Simulation summary

With PBE, we obtain for GaAlN2 (P3m1) (-2% biaxial strain in the (0001) plane) an out-of-plane strain ε⊥ for the (0001) orientation of 0.939 %.

With LDA, we obtain for SrCaS2 (R-3m) an elastic Debye temperature θD of 397.4 K.

With PBE, we obtain for a sheet of FeSe (+2% uniaxial strain along a shortest lattice vector, other dimensions held) (remark: doubtful) a vacuum work function of 4.4 eV.

With MACE-MPA-0 (machine-learned potential), we obtain for ordered Zr0.5Ti0.5TaSi2 (Pmm2, no. 25) (uniaxial [010] strain of -1.5%) an E_strain of 1.331 meV atom⁻¹ and a uniaxial normal stress (compression negative) of -1.662 GPa.

With HSE06, we obtain for ordered CuIn0.75Ga0.25O2 (C2/m, no. 12) a calculated minimum direct energy gap of 2.005 eV.

With PW91, we obtain for a sheet of Te2 W1 (uniaxial strain of +1.6% in the sheet plane, transverse to the shortest primitive vector) a calculated minimum direct energy gap of 1.147 eV.

Calculations on ordered Sc0.8Al0.2N (C2/m, no. 12) with PBE (remark: without LO-TO splitting) yield a highest Γ-point phonon frequency of 640 cm-1.

With LDA, we obtain for Ta5C6 (P63/mcm) (remark: doubtful: the average over energy may be far from the value at the Fermi level itself, and can even change the other way) a density of states within about 0.4 eV of the Fermi energy of 0.319 states/eV per atom.